Simulation summary

InGaO3 (P63/mmc) / GGA-PBEsol / calculated Eg 1.51 eV; vs experiment: InGaO3 (β-Ga2O3 type, C2/m): band gap 3.3 eV (approximate)
Sn3SeTe2 (P-3m1) / HSE (remark: doubtful: the step to a band edge, which was taken from another method's bands, may not hold here) / calculated Eg 0.00 eV
Ag2CO3 (C2/c), on the lattice of K2CO3 / HSE / calculated Eg 2.05 eV; vs experiment: unstrained Ag2CO3 (monoclinic, P21/m): band gap 2.5 eV
MoReTe₄ (P6̄m2) / LDA (VWN) / calculated Eg 0.00 eV